DFT-HSE06 predicts that the (001) surface of Al2MoO6 in P42/mnm (8.6 Å film) has a surface energy σ of 1.36 J/m^2.
vdW-DF3-opt2 gives the MgTaGe(001) surface in No. 129 (14.0-Å-thick slab) (remark: doubtful: it includes the strain energy of another functional's geometry) a surface energy σ of 1.01 J/m^2.
DFT-PBEsol predicts that the (110) surface of TaNb2Mn3 in P4/mmm (8.6 Å film) has a surface energy σ of 2.97 J/m^2.
r²SCAN+SOC gives the Ta2Pd4Au3(100) surface in No. 12 (8.4-Å-thick slab) (remark: doubtful: it includes the strain energy of another functional's geometry) a surface energy σ of 2.36 J/m^2.
CHGNet 0.3.0 (machine-learned potential) gives the Ba2MoO4(001) surface in No. 139 (20.2-Å-thick slab) a surface energy σ of 0.24 J/m^2.
DFT-PBEsol predicts that the (010) surface of IrCo4Al5 in Cmmm (10.1 Å film) has a surface energy σ of 2.45 J/m^2.
MS-B86bl predicts that the (110) surface of VPd2Zn in P4/mmm (7.7 Å film) (remark: doubtful: it includes the strain energy of another functional's geometry) has a surface energy σ of 1.81 J/m^2.
DFT-r2SCAN gives the (001) surface of Hf5Ru6Sn in Immm (20.4 Å film) a surface energy σ of 2.74 J/m^2.
DFT-PBEsol predicts that the ZrNiSi(001) surface in No. 129 (6.3-Å-thick slab) has a surface energy σ of 1.94 J/m^2.
DFT-HSE06 predicts that the Zr5Ti4Ir4(110) surface in No. 87 (14.9-Å-thick slab) (remark: doubtful: it includes the strain energy of another functional's geometry) has a surface energy σ of 2.28 J/m^2.
vdW-DF-cx predicts that the Sn6AsTe3S2(010) surface in No. 12 (19.1-Å-thick slab) (remark: doubtful: it includes the strain energy of another functional's geometry) has a surface energy σ of 0.45 J/m^2.
r²SCAN+rVV10 gives the NiAgCu4Al2(11-20) surface in No. 160 (10.3-Å-thick slab) (remark: doubtful: it includes the strain energy of another functional's geometry) a surface energy σ of 1.72 J/m^2.
optPBE-vdW predicts that the (010) surface of FrPbBi in Imm2 (10.8 Å film) has a surface energy σ of 0.26 J/m^2.
SOGGA gives the SrAu2SnSe4(010) surface in No. 23 (15.8-Å-thick slab) (remark: doubtful: it includes the strain energy of another functional's geometry) a surface energy σ of 0.37 J/m^2.
r²SCAN+SOC gives the ordered Ta0.5Nb0.5W(110) surface in No. 225 (4.5-Å-thick slab) a surface energy σ of 3.03 J/m^2.
DFT-HSE06 gives the (110) surface of Zr8N3O2 in C2/m (11.0 Å film) (remark: doubtful: it includes the strain energy of another functional's geometry) a surface energy σ of 1.90 J/m^2.
PET-MAD-S 1.6 (machine-learned potential) predicts that the MgLaY(100) surface in No. 107 (9.4-Å-thick slab) has a surface energy σ of 0.91 J/m^2.
PET-MAD-S 1.6 (machine-learned potential) gives the Ti4W(010) surface in No. 11 (9.1-Å-thick slab) a surface energy σ of 2.23 J/m^2.
DFT-r2SCAN gives the AlGeP(11-20) surface in No. 156 (5.9-Å-thick slab) a surface energy σ of 1.12 J/m^2.
r²SCAN+rVV10 predicts that the TaNiSi(11-20) surface in No. 166 (5.8-Å-thick slab) has a surface energy σ of 2.49 J/m^2.
DFT-r2SCAN gives the SrMnNiGe2(100) surface in No. 119 (8.3-Å-thick slab) a surface energy σ of 1.19 J/m^2.
Experiment gives Al2O3 (phase not stated) a mean surface energy of 0.905 J/m² (polycrystal). DFT (LDA) gives the theta-alumina(001) surface (10.9-Å-thick slab) a surface energy σ of 1.94 J/m^2.
r²SCAN+SOC gives the Pd2Cu7(11-20) surface in No. 162 (9.0-Å-thick slab) (remark: doubtful: it includes the strain energy of another functional's geometry) a surface energy σ of 1.71 J/m^2.
PET-OMat-S (machine-learned potential) gives the V2NiSi2(001) surface in No. 12 (22.8-Å-thick slab) a surface energy σ of 2.20 J/m^2.